{"formula": "Ni4V2Ge5", "sg": "Ibam", "xc": "PET-OMat-S (machine-learned potential)", "remark": "without LO-TO splitting", "highest optical phonon frequency at Γ [cm⁻¹]": 307}
{"formula": "PbSiAs2", "sg": "No. 122", "xc": "vdW-DF-cx", "remark": "without LO-TO splitting", "highest optical phonon frequency at Γ [cm⁻¹]": 402}
{"formula": "Au2Mg3", "sg": "No. 166", "xc": "SevenNet-l3i5 (machine-learned potential)", "remark": "without LO-TO splitting", "highest optical phonon frequency at Γ [cm⁻¹]": 278}
{"formula": "δ-TiH2", "sg": "No. 225", "case": "uniaxial [110] strain of +1%", "xc": "PET-MAD-S 1.6 (machine-learned potential)", "remark": "doubtful: the cells may differ in a second way, such as a distortion that only some of them made, so their differences needn't come from the stated change; without LO-TO splitting", "highest optical phonon frequency at Γ [cm⁻¹]": 1333}